Calculated properties

InSiTe3 (P-31m) by rev-vdW-DF2 -> formation enthalpy -0.19 eV/atom
CsGaO2 (Pbca) by r2SCAN -> formation enthalpy -1.98 eV/atom
ordered GeAs$_{0.5}$P$_{0.5}$ (Pnma, No. 62) by r²SCAN+D4 -> formation enthalpy -0.02 eV/atom
GeSeS (Cc, No. 9) by HSE06 -> formation enthalpy -0.34 eV/atom
AuBa$_{2}$H$_{4}$ (I4/mmm, No. 139) by r2SCAN -> formation enthalpy -0.56 eV/atom
BeCH4Br2 (Ama2) by r²SCAN+D3 -> formation enthalpy -0.58 eV/atom
YZn5 (P6/mmm) by r²SCAN+rVV10 -> formation enthalpy -0.35 eV/atom
BaPd2As2 (P4/mmm) by r²SCAN+rVV10 -> formation enthalpy -0.85 eV/atom
Pt$_{3}$Mg$_{2}$O$_{8}$ (P6$_{3}$mc, No. 186) by r2SCAN -> formation enthalpy -1.34 eV/atom
BaK$_{2}$Cl$_{4}$ (I4/mmm, No. 139) by r²SCAN+rVV10 -> formation enthalpy -2.55 eV/atom
barium dititanate (Cmm2, No. 35) by r2SCAN -> formation enthalpy -3.32 eV/atom
HfRb$_{2}$As$_{2}$ (Ibam, No. 72) by r²SCAN+rVV10 -> formation enthalpy -0.82 eV/atom
K3NbS4 (I-43m) by r²SCAN+D3 -> formation enthalpy -1.43 eV/atom
GaVHfC (P-6m2, No. 187) by PBE -> formation enthalpy -0.55 eV/atom
ReMgCO$_{6}$ (P-1, No. 2) by r2SCAN -> formation enthalpy -1.94 eV/atom
Zn$_{2}$Ba (Fd-3m, No. 227) by r²SCAN+rVV10 -> formation enthalpy -0.09 eV/atom